1. ScHf3S6 (space group C2/m): r2SCAN+rVV10, from the Fermi surface mean free-carrier plasma frequency ω<sub>pl</sub> 4.23 eV
2. Ga<sub>8</sub>AuMg<sub>2</sub> (space group P4/mmm): r2SCAN, from the Fermi surface mean free-carrier plasma frequency ω<sub>pl</sub> 7.45 eV
3. PtSi<sub>2</sub> (space group Pnnm): r2SCAN, from the Fermi surface mean free-carrier plasma frequency ω<sub>pl</sub> 3.96 eV
4. MgPd2Sn (space group Fm-3m): r2SCAN, from the Fermi surface mean free-carrier plasma frequency ω<sub>pl</sub> 7.56 eV
5. Bi<sub>3</sub>InSb<sub>6</sub> (space group R-3m): r2SCAN+rVV10, from the Fermi surface mean free-carrier plasma frequency ω<sub>pl</sub> 7.53 eV
6. Lu<sub>2</sub>PSe (space group P4/mmm): r2SCAN+rVV10, from the Fermi surface mean free-carrier plasma frequency ω<sub>pl</sub> 5.35 eV
7. 1T-niobium disulfide: r2SCAN+rVV10, from the Fermi surface mean free-carrier plasma frequency ω<sub>pl</sub> 4.50 eV
8. Nd2Bi (space group I4/mmm): r2SCAN+rVV10, from the Fermi surface mean free-carrier plasma frequency ω<sub>pl</sub> 2.88 eV
9. Cd<sub>3</sub>Ag (space group P6<sub>3</sub>/mmc): r2SCAN, from the Fermi surface mean free-carrier plasma frequency ω<sub>pl</sub> 7.94 eV
10. NbTiS<sub>3</sub> (space group R-3): r2SCAN, from the Fermi surface mean free-carrier plasma frequency ω<sub>pl</sub> 2.06 eV
11. Ga<sub>14</sub>Au<sub>8</sub>K (space group P-3m1): r2SCAN+rVV10, from the Fermi surface mean free-carrier plasma frequency ω<sub>pl</sub> 4.94 eV
12. InPt (space group Pm-3m): r2SCAN+rVV10, from the Fermi surface mean free-carrier plasma frequency ω<sub>pl</sub> 8.23 eV